First-principles data

Compound  Space group  Theory  Result
MnOF<sub>2</sub>  P2<sub>1</sub>/c, #14  r²SCAN+U  C<sub>46</sub> -7.4 GPa
InMnPd<sub>2</sub>  P4/mmm, #123  DFT (r2SCAN)  optical reflectivity R at 450 nm 51 %; optical reflectivity R at 550 nm 48 %; optical reflectivity R at 633 nm 46 %; optical reflectivity R at 650 nm 48 %
Rh<sub>2</sub>Cm<sub>2</sub>O<sub>7</sub>  Fd-3m, #227  DFT (r2SCAN)  ε<sub>2</sub>^inter(0.5 eV) 22; ε<sub>2</sub>^inter(0.75 eV) 11; ε<sub>2</sub>^inter(1 eV) 5.0; ε<sub>2</sub>^inter(1.25 eV) 2.9; ε<sub>2</sub>^inter(1.5 eV) 2.1; ε<sub>2</sub>^inter(2 eV) 0.71
V<sub>3</sub>Ti<sub>2</sub>B<sub>6</sub>  Cmmm, #65  DFT (r2SCAN)  real part of the dielectric function at 633 nm 3.8; optical dielectric constant (imaginary part, 633 nm) 20